Computed values

bare W(110) surface, pentakis(dimethylamido)tantalum adsorbed on a full inhibitor layer of bis(dimethylamino)dimethylsilane (bound by SiMe2(NMe2)2 → SiC4H12N* + C2H6N*; 1.3 per nm²), less one molecule per cell,, 1.48 nm² surface unit cell, gas-phase pressure of 10 Pa | transition-state theory on rev-vdW-DF2//r2SCAN+rVV10 (remark: not checked against measurements; its electronic state is in doubt; with estimated vibrations) | log10 of the equilibrium fractional coverage by the intact molecule, ignoring reactions (250 °C): -6.6
polar orthorhombic (Pca21) HfO<sub>2</sub> with Ca on 3.12% of the cation sites and compensating vacancies on 1.56% of the O sites, zero stress, single Hf<sub>31</sub>CaO<sub>63</sub> SQS cell, homogeneous polarization switching with polar and spacer layers interchanged | r2SCAN+rVV10 | mean travel of the anions relative to the cations: 0.545 Å | effective charge of an anion over its travel: -1.95 e
O at a subsurface interstitial site of Si-terminated C54-TiSi<sub>2</sub>(111), axes a < b < c, the most weakly bound atom of an adsorbed layer of 4.4 O atoms/nm² (3 per cell), with the others left on the surface, most stable site 2.15 to 4.3 Å deep | BEEF-vdW on rescaled rev-vdW-DF2 geometries (remark: the same calculation in rev-vdW-DF2 missed its lab check on pure metals; the clean surface is partly reconstructed) | energy relative to O on the surface: 2.29 eV
zinc-blende GaAs (space group F-43m), Si on Ga's site next to interstitial H, charge 0, atom: As with 3 Ga at 2.46 Å and 1 Si at 2.80 Å, 2.8 Å from the defect | PBEsol ΔSCF on r2SCAN geometries (remark: such values missed their lab check; one k-point can split like atoms by about 0.3 eV) | core-level As 3d binding-energy shift (relative to the perfect crystal): -0.26 eV
bare Cu(111) surface, inhibitor layer of FC6H4NH2 (bound by FC6H4NH2 → C6H5NF* + ½ H2), lateral cell area 1.48 nm², 0.7 molecules per square nanometre | r2SCAN+rVV10 | work function: 4.42 eV
an extra Na atom in amorphous silicon oxycarbide with 9% C and no H, charge +1, mean over cells | HSE06 on r2SCAN geometries (remark: not checked against measurements; the glass is a bond-switching model) | barrier to migrate 10 Å from its lowest site: 0.57 eV
surface step cyclo[CH(SiH<sub>3</sub>)CHCHCHCH]* → cyclo[CH(SiH<sub>2</sub>)CHCHCHCH]* + H* on the Ru/Si-terminated CsCl-type RuSi(110) surface | r2SCAN+rVV10//rev-vdW-DF2 (remark: not checked against measurements) | reaction energy (each species adsorbed separately): -0.03 eV
bare Mo(110), (benzene)(1,3-cyclohexadiene)ruthenium adsorbed, 1.12 nm² cell | rev-vdW-DF2//r2SCAN+rVV10 (remark: this method missed its lab check on desorption; crowded by its periodic images; the adsorbed molecule has a nearly broken bond) | molecular adsorption energy (negative if bound): -4.70 eV
gaseous SnCl2(OH2), name: aquadichlorotin | ωB97M-V//ωB97X-D3(BJ) | change in the cation's energy on relaxing from the neutral's geometry: -0.60 eV | change in the anion's energy on relaxing from the neutral's geometry (the anion is in loosely held pieces): -1.09 eV
gas-phase reaction PH2Et → PH2 + Et | PBE0-D3(BJ) | bond dissociation enthalpy at 298 K: 283.7 kJ/mol | reaction entropy at 298 K and 1 bar: 179 J/(mol K)
clean Ge(001)-(2×1) apart from the reaction site, reaction PH2* → PH* + H* (decomposition of an adsorbed fragment; the group's H moves to a surface Ge atom that is bonded to its site, and its P atom bonds to a surface Ge atom that is bonded to its site) at neighbouring atoms of two dimers in one row (Ge-PH2 and Ge-H), lateral cell area of 2.56 nm² | HSE06-D3(BJ)//r2SCAN+rVV10 (remark: r2SCAN+rVV10 missed its lab check on barriers) | activation barrier: 0.95 eV | reverse barrier: 0.99 eV
ferroelectric orthorhombic ZrO<sub>2</sub>, Ag-for-Zr substitution | DD-RSH-CAM | emission width at 300 K (electron capture at charge -2): 0.71 eV